Calculated properties

[ωB97X-D3(BJ)] gaseous ScCl3(SMe2)⁻, doublet, anion of: trichloro(dimethyl sulfide)scandium: ZPE correction = 2.202 eV
[r2SCAN+rVV10] (01-12) face of α-AlF3 after addition of one AlF3 formula unit, reaction Al(Me2amd)3* → Al(Me2amd)3(g) (Me2amd = N,N'-dimethylacetamidinate) at the added Al atom (originally bonded to 5 F), 1.92 nm² supercell (remark: not checked against measurements; a state may be metastable): energy cost of releasing the etch product from the surface into the gas phase = 3.46 eV
[scalar-relativistic r2SCAN] isolated Ne⁰–Tl⁰ atom pair, lowest electronic state found, positive when Tl carries the partial positive charge: μ(R = 1.2 Å) = -4.92 D, μ(R = 1.3 Å) = -4.30 D, μ(R = 1.4 Å) = -3.80 D, μ(R = 1.5 Å) = -3.38 D, μ(R = 1.6 Å) = -2.99 D, μ(R = 1.8 Å) = -2.29 D
[HSE06 ΔSCF on r2SCAN+rVV10 geometries] pristine monoclinic HfO2(-111), N atom (in C2H6N; bonded to 2 C, and to Hf of the surface) of the adsorbed product of the step Hf(NMe2)4 → Hf(NMe2)3* + NMe2*, areal coverage of 0.76 per square nanometer (remark: its lab check passed, but had no case like this; the product may have lower forms): BE(N 1s) relative to E_vac of the surface prior to adsorption (single-line experimental calibration) = 402.07 eV
[ωB97M-V//ωB97X-D3(BJ)] the gas-phase dissociation V(O)Me3⁺ (rearranged) → VMe3⁺ (rearranged) + O (remark: not checked against measurements; unsure, as CCSD(T) disagrees): dissociation energy at 0 K = 5.42 eV
[HSE06 on r2SCAN+rVV10 geometries] B3-type Al0.67Sc0.33N with Lu at 8.33% cation-site occupancy, relaxed lattice parameters and positions (zero stress), one Al28Sc16Lu4N48 SQS, no configurational averaging (remark: this method missed its lab check): calculated band gap (counting any defect levels) = 3.78 eV
[ωB97M-V//ωB97X-D3(BJ)] gas-phase reaction e + ReO2Cl → ReOCl + O⁺ + 2e (remark: not checked against measurements): thermodynamic threshold (T = 0 K) = 20.38 eV
[r2SCAN meta-GGA] niobium at the coincidence-lattice interface of molybdenum (110) with the tantalum-terminated (0001) face of WC-type TaN, most favorable segregation site, 1 solute per 1.05 nm², supercell with 15:14 surface cells, rotation angle 0.4°, in-plane strains in TaN of 1.4% and -0.7% (remark: an idealized interface, with no sites tried inside the TaN): solute-to-nearest-Mo distance for the Nb solute = 2.71 Å, Nb solute charge from Bader analysis = 0.69 e, Hirshfeld spin moment of the Nb solute = 0.00 μ_B, Voronoi cell volume of the Nb solute = 16.0 Å³
[scalar-relativistic MP2] isolated Sr⁰–In⁰ atom pair, lowest-lying state found, central collision (b = 0), energy in the centre-of-mass frame (remark: not checked against measurements): r_min at 1 eV = 2.512 Å, r_min at 3 eV = 2.231 Å, r_min at 10 eV = 1.871 Å, r_min at 30 eV = 1.537 Å, r_min at 100 eV = 1.199 Å, r_min at 300 eV = 0.933 Å
[r2SCAN+rVV10] Ru(0001) with a quarter monolayer of S (remark: the added element's arrangement is assumed): electron work function = 5.25 eV
[r2SCAN+rVV10] clean Si0.75Ge0.25(001)-(2×1) surface of a layer commensurate with the silicon lattice (−1.0% in-plane strain), reaction AsH3(g) → AsH2* + H* (dissociative adsorption) at the two atoms of one dimer (bare Ge and bare Ge), 2.36 nm² supercell (remark: one random arrangement of the alloy): new As-Ge bond length in the product = 2.44 Å, new H-Ge bond length in the product = 1.53 Å
[r2SCAN meta-GGA] platinum monosilicide [Pnma], isolated [001] nanowire with a diameter of 0.76 nm, made, longitudinal transport at 300 K, one 18-atom Pt9Si9 unit per period (remark: not checked against measurements; partly reconstructed from the ideal cut): Sharvin conductance at a Fermi-level offset of -0.2 eV = 1.90 G₀, Sharvin conductance at a Fermi-level offset of -0.1 eV = 1.82 G₀, Sharvin conductance at a Fermi-level offset of +0.1 eV = 2.64 G₀, Sharvin conductance at a Fermi-level offset of +0.2 eV = 2.38 G₀